DFT results

crystal, symmetry, system, method, remark, result
LaLuNb2S8, I-4, -, r²SCAN+D3(BJ)-ATM, doubtful: it includes the strain energy of another functional's geometry, formation energy from the elements -1.55 eV atom⁻¹
W-Ag compound W5Ag, "Cmmm, No. 65", -, MACE-MPA-0 (machine-learned potential), -, bulk modulus 247 GPa
BaZnSiGe2, I4mm, -, LAK, doubtful: it includes the strain energy of another functional's geometry, formation energy from the elements -0.18 eV atom⁻¹
Cu-Rh-Pt compound Cu3Rh2Pt, "P3m1, No. 156", lattice fixed to that of Ru3Rh2Pt, HSE06, -, total magnetic moment per atom 0.25 μB/atom